Calculated properties

- Fe5Si (No. 123), Ge-on-Si substitution, 1 of 4 replaced: PBEsol density of states within about 0.4 eV of the Fermi level 1.011 states/eV per atom, spin polarisation near the Fermi level 25.73 %, net spin moment of the cell 36.31 μB, largest spin moment on one atom 2.429 μB
- InAsO4 (No. 141), neutral vacant In site, 36-atom host supercell: r2SCAN (remark: doubtful) net spin moment of the cell 3 μB
- AlBiS2 (No. 13), (0 1 0)-oriented surface, thickness t = 10.5 Å: WC density of states within about 0.2 eV of the Fermi level 0.103 states/eV per atom
- HfTi2NbN4 (P4mm), neutral Ti-on-Nb antisite, 32-atom cell: rev-vdW-DF2 density of states within about 0.4 eV of the Fermi level 0.422 states/eV per atom
- NbW2 (No. 164): r2SCAN density of states within about 0.2 eV of the Fermi level 0.417 states/eV per atom
- RbCl2F (No. 123): PBEsol lowest optical phonon at the zone centre (negative if imaginary) 41.41 cm⁻¹
- KZnSb (No. 187): GW (G₀W₀@r2SCAN) calculated smallest direct gap 1.431 eV
- WSeTe (No. 12): HLE17 calculated band gap 0.00 eV